Computed values

According to r2SCAN+rVV10, WCl<sub>5</sub>-adsorbed α-quartz SiO<sub>2</sub> (0001) surface, 9.7 geminal silanol groups/nm² (intact molecule, surface coverage 0.70 nm^-2) (remark: this method missed its lab check) has a binding energy to the surface (negative if bound) of -0.99 eV. At the rev-vdW-DF2//r2SCAN+rVV10 level, GeH<sub>4</sub> on fluorinated β-phase Ga<sub>2</sub>O<sub>3</sub>(010) with terminal and bridging F densities of 2.9 and 8.7 nm⁻² (intact molecule, surface coverage 0.73 nm^-2) (remark: not checked against measurements; the surface is metastable, as it has a lower form) shows a binding energy to the surface (negative if bound) of -0.56 eV. At the optB88-vdW//rev-vdW-DF2 level, H<sub>2</sub>* on Al-terminated θ-CuAl<sub>2</sub>(001) with 9.6 Cl* per nm² already present (surface cell area 1.46 nm²) (remark: the same calculation in rev-vdW-DF2 missed its lab check on clean surfaces; the surface itself rearranges; the layer has a lower arrangement that the search missed; may include a further rebuilding of the surface) shows a ΔE<sub>ads</sub> (negative for stable adsorption) of -0.19 eV and a ΔΔE_ads vs. clean surface (positive = weaker binding) of -0.12 eV. At the r2SCAN+rVV10//rev-vdW-DF2 level, H<sub>2</sub>(ads) on Mo<sub>3</sub>Si(110) with Si termination (remark: the same calculation in rev-vdW-DF2 missed its lab check) shows a ΔE<sub>ads</sub> (negative for stable adsorption) of -0.45 eV. At the rev-vdW-DF2//r2SCAN+rVV10 level, SiCl4 adsorbed on AlN(0001), with OH on three in four of the top Al atoms and H2O on the rest (coverage 1.00 per nm², intact) (remark: not checked against measurements; partly dissociated, with a bond stretched by over 18%; the slab has an unscreened polarization field; the surface is metastable, as it has a lower form; a bond of the surface opens) shows a binding energy to the surface (negative if bound) of -0.57 eV. According to rev-vdW-DF2, Hf(OtBu)4 adsorbed on TiN(111), with a full layer of O in the places of the next N (intact molecule, surface coverage 0.68 nm^-2) (remark: not checked against measurements; an idealized termination; a bond of the surface opens) has a binding energy to the surface (negative if bound) of -1.21 eV. At the vdW-DF2 level, CpH adsorbed on bare Mo(110) (intact molecule, surface coverage 0.89 nm^-2) (remark: the same calculation in r2SCAN+rVV10 missed its lab check) shows a binding energy to the surface (negative if bound) of -1.13 eV. According to optB88-vdW//rev-vdW-DF2, SiClF3 adsorbed on Si-terminated C54-TiSi2(111) (remark: the same calculation in rev-vdW-DF2 missed its lab check) has a ΔE<sub>ads</sub> (negative for stable adsorption) of -0.34 eV and an E<sub>f</sub> (vs. HF(g), SiH<sub>4</sub>(g), HCl(g), H<sub>2</sub>(g)) of -5.16 eV. At the RPBE-D3//r2SCAN+rVV10 level, atomic H on the Cl-terminated Si(111) surface, with every outermost Si atom capped by one Cl (areal density of adsorbates: 0.87 nm⁻²) (remark: not checked against measurements; at best metastable, as a reacted form is lower in r2SCAN+rVV10; a bond of the surface opens) shows a binding energy to the surface (negative if bound) of -0.51 eV and an E<sub>ad</sub> referenced to 0.5 H<sub>2</sub> of 1.78 eV. According to optB88-vdW//rev-vdW-DF2, AlH(CH3)Br adsorbed on Al-terminated γ-TiAl(110) (remark: the same calculation in rev-vdW-DF2 missed its lab check; some starts fell apart, so it may be short-lived) has a ΔE<sub>ads</sub> (negative for stable adsorption) of -1.81 eV and an energy of formation from Al(s), HBr(g), CH<sub>4</sub>(g) and H<sub>2</sub>(g) of -2.03 eV. According to rev-vdW-DF2, NH3 adsorbed on Cu(100), with half a layer of Cl in fourfold hollows (c(2×2)) (intact molecule, surface coverage 0.99 nm^-2) (remark: not checked against measurements) has a binding energy to the surface (negative if bound) of -0.15 eV. According to HSE06-D3//r2SCAN+rVV10, atomic N adsorbed on bare anatase TiO2(101) (areal density of adsorbates: 0.86 nm⁻²) (remark: not checked against measurements) has a binding energy to the surface (negative if bound) of -1.68 eV and an E<sub>ad</sub> referenced to 0.5 N<sub>2</sub> of 3.23 eV. According to rev-vdW-DF2, MeCHO adsorbed on Ru(0001), with a quarter layer of O in hcp hollows (2×2) (coverage 0.99 per nm², intact) (remark: not checked against measurements) has a binding energy to the surface (negative if bound) of -1.04 eV. At the HSE06-D3//r2SCAN+rVV10 level, HfCp2Cl2 adsorbed on β-Si3N4(0001) with 6.0 F and 6.0 NH per nm² (intact molecule, surface coverage 0.67 nm^-2) (remark: not checked against measurements) shows a binding energy to the surface (negative if bound) of -0.82 eV. According to RPBE//rev-vdW-DF2, adsorbed Si<sub>2</sub>H<sub>6</sub> on silicon-terminated MoSi<sub>2</sub>(10-11) (hexagonal polymorph) (remark: the same calculation in rev-vdW-DF2 missed its lab check) has a ΔE<sub>ads</sub> (negative for stable adsorption) of 0.19 eV and a reaction energy of formation from gaseous SiH<sub>4</sub> and gaseous H<sub>2</sub> of 0.31 eV. According to r2SCAN+rVV10//rev-vdW-DF2, NHCHCHNH on Al/Ni-terminated NiAl(110) (remark: the same calculation in rev-vdW-DF2 missed its lab check) has a ΔE<sub>ads</sub> (negative for stable adsorption) of -2.60 eV and a formation energy (gas-phase references: NH<sub>3</sub>, CH<sub>4</sub>, H<sub>2</sub>) of 2.77 eV.